* SrZnBiSb(100) surface (I4/mmm, tetragonal), t_film = 11.2 Å: r²SCAN nearest-neighbor distance averaged over all atoms 2.986 Å, geometric slab thickness excluding atomic radii 9.691 Å, shortest interatomic distance 2.616 Å
* Sn2Si5C(010) surface (Cm, monoclinic), t_film = 9.6 Å: LDA calculated band gap 0.00 eV
* ScMn2Al5 (I4/mmm, tetragonal): PBEsol enthalpy of formation -0.35 eV per atom
* Fr2HCl (R-3m, rhombohedral), neutral Fr vacancy, supercell size: 28 atoms: SOGGA M_tot per cell 0.999 μ_B, maximum spin magnetic moment on a single atom 0.070 μ_B
* YPSe4 (P-1, triclinic): rVV10 average electron effective mass 0.60 m_0
* SrTaNO2 (Pm, monoclinic), neutral O vacancy (site 2 of 6), supercell size: 30 atoms: DD-RSH-CAM calculated largest energy gap near the Fermi level 0.982 eV, calculated E_gap (HOMO-LUMO) 0.969 eV, M_tot per cell 0.000 μ_B, maximum spin magnetic moment on a single atom 0.000 μ_B [measured: undoped SrTaNO2 (I4/mcm): band gap 2.1 eV]
* Nb2Co7 (C2/m, monoclinic): PBEsol mean atomic volume 11.7 Å³/atom
* WMo2SnS8 (P-6m2, hexagonal), Se atom occupying a S lattice site (site 1 of 4), 1 out of 24: r²SCAN+D3(BJ) energy of substitution 0.46 eV
* CoCu8 (I4/mmm, tetragonal): r²SCAN+rVV10 (remark: doubtful: it includes the strain energy of another functional's geometry) enthalpy of formation 0.06 eV per atom
* ordered CoGa0.5Al0.5, film with its surfaces parallel to the (110) planes, thickness: approx. 8 Å: r²SCAN E_vac − E_F 4.94 eV
* K2MnI5(100) surface (I4mm, tetragonal), t_film = 8.3 Å: r²SCAN ionisation energy 6.12 eV
* TiNb14Al (P4/mmm, tetragonal), neutral Nb vacancy (site 3 of 5), 32-atom host supercell, chemical potentials taken from the elemental phases: PBEsol E_form 3.11 eV
* Ir2PtNiAl4 (P4mm, tetragonal): BLYP DOS near E_F (about ±0.4 eV) 0.286 states/eV per atom
* CsCl-type iron monosilicide, Ti atom occupying a Si lattice site, 1 out of 16: LDA (remark: doubtful: the average over energy may be far from the value at the Fermi level itself, and can even change the other way) DOS near E_F (about ±0.4 eV) 0.516 states/eV per atom
* Cu2CdSiS3Te (Cm, monoclinic), Bi atom occupying a S lattice site (site 1 of 2), 1 out of 12: PBEsol+D3(BJ) (remark: doubtful: it includes the strain energy of another functional's geometry) energy of substitution 2.76 eV
* ordered Sn0.6Ge0.4S0.4Se1.6 (P-3m1, trigonal), P atom occupying a S lattice site, 1 out of 6: rVV10 length of lattice vector a 3.884 Å, cell parameter along the c axis 28.13 Å, ⟨d_NN⟩ (dopant site, 3-fold coordination) 2.666 Å, change in average atomic volume -1.114 %